Calculated properties

Formula	Space group	Case	Method	Change in volume [%]
PdCo5	No. 164	P = 15 GPa	DFT-r2SCAN	-6.074
scheelite zirconium orthogermanate	-	P = 10 GPa	DFT-PBEsol	-4.023
Sn3Se4Te2	No. 156	P = 3 GPa	r2SCAN+D3(BJ)	-7.974
aluminum(III) oxide (Al2O3)	No. 194	P = 4 GPa	DFT-r2SCAN	-1.622
Al2BP3	P3m1	at 1.5 GPa	DFT-r2SCAN	-1.436
wurtzite aluminum monophosphide	-	P = 0.5 GPa	DFT-r2SCAN	-0.542
GaSc2N3	No. 139	P = 9 GPa	DFT-HSE06	-3.775
CaNaAt3	No. 194	P = 1 GPa	DFT-r2SCAN	-7.404
TaAgCl6	No. 148	P = 0.5 GPa	DFT-HSE06	-3.799
SmKSe2	No. 166	P = 1.5 GPa	DFT-PBEsol	-3.999
Al2CaB2O7	No. 155	P = 8 GPa	DFT-r2SCAN	-6.295
ordered Mg0.5Zn0.5S	No. 122	P = 1 GPa	DFT-r2SCAN	-1.405
CaRh2GaSi	I4mm	at 10 GPa	DFT-r2SCAN	-7.020
platinum(IV) selenide (PtSe2)	No. 166	P = 1 GPa	r2SCAN+D3(BJ)	-2.540
cadmium monosulfide (CdS)	No. 186	P = 3 GPa	DFT-PBEsol	-4.309
GaPt2Zr2Sb	No. 122	P = 4 GPa	DFT-HSE06	-2.487
SnSi7	I-42m	at 1 GPa	DFT-r2SCAN	-1.107
VBi2SbO8	No. 82	P = 20 GPa	DFT-r2SCAN	-11.09
ScGaAl2N4	P4mm	at 6 GPa	DFT-r2SCAN	-2.370
Ga2AlN3	I-4m2	at 7.5 GPa	DFT-r2SCAN	-3.395
triiodoborane (BI3)	No. 176	P = 4 GPa	HSE06+D3	-30.18
GaB2NAs2	No. 156	P = 3 GPa	DFT-HSE06	-1.896
Al2Fe7	No. 164	P = 9 GPa	DFT-r2SCAN	-4.885
CsLiTeCl6	P312	at 8 GPa	DFT-r2SCAN	-26.74
Si5C	No. 156	P = 6 GPa	DFT-r2SCAN	-5.106
AlBN2	No. 115	P = 6 GPa	DFT-r2SCAN	-2.052
K3ClBr2	No. 164	P = 1.5 GPa	DFT-r2SCAN	-7.148
ZnAuNd2Si2	No. 187	P = 6 GPa	DFT-PBEsol	-7.242
InTm2	No. 194	P = 4 GPa	DFT-PBEsol	-7.877
MgBaO2	No. 129	P = 16 GPa	DFT-HSE06	-11.58
B7N4P3	No. 119	P = 3 GPa	DFT-r2SCAN	-1.137
ZrHf2SeTe5	No. 156	P = 6 GPa	r2SCAN+D3(BJ)	-13.42